Calculated properties

compound & symmetry & method & remark & E$_{f}$ [eV atom⁻¹] \\
\hline
BaCuZnGa$_{2}$ & No. 119 & DFT-PBEsol & - & -0.28 \\
Sr$_{2}$PtAu$_{3}$ & No. 166 & BLYP & doubtful: it includes the strain energy of another functional's geometry & -0.73 \\
AgIn$_{2}$Sn & No. 99 & SCAN & doubtful: it includes the strain energy of another functional's geometry & 0.05 \\
Li$_{2}$ThGeS$_{4}$ & No. 10 & DFT-HSE06 & - & -1.37 \\
TiTaAlC & No. 186 & DFT-r2SCAN & - & -0.77 \\
ordered Sn$_{0.5}$Ge$_{1.5}$Pb$_{3}$ & No. 119 & MACE-MPA-0 (machine-learned potential) & - & 0.25 \\
Cs3RbAuI2Cl & Pm & rev-vdW-DF2 & doubtful: it includes the strain energy of another functional's geometry & -1.48 \\
Ta$_{2}$W$_{4}$Mo & No. 166 & SOGGA & - & -0.12 \\
Cd2HgSeTe2 & P3m1 & revTPSS & - & -0.31 \\
Ti6Ga2O & Fm-3m & MACE-MPA-0 (machine-learned potential) & - & -0.91 \\
MgZnAl & No. 74 & DFT-PBEsol & - & -0.05 \\
InBPSb & No. 160 & MS2 & doubtful: it includes the strain energy of another functional's geometry & 0.23 \\